Simulation summary

- Ca3Sr2As3 (P63/mcm): r2SCAN+rVV10 enthalpy of formation -1.29 eV per atom
- Be2GeSiN4 (Pc): DFT-r2SCAN enthalpy of formation -1.08 eV per atom